First-principles data

1. monoclinic BaCa(HPO4)2 [P21/c, No. 14]: DFT-r2SCAN E(VB) − E(VB−1) 0.00 eV
2. Cs2Be3Se4 [Ibam]: DFT-r2SCAN E(VB) − E(VB−1) 0.02 eV
3. triclinic NdBO3 [P-1, No. 2]: DFT-r2SCAN E(VB) − E(VB−1) 0.08 eV
4. tetragonal ZnInAlS4 [I-4, No. 82]: DFT-r2SCAN E(VB) − E(VB−1) 0.00 eV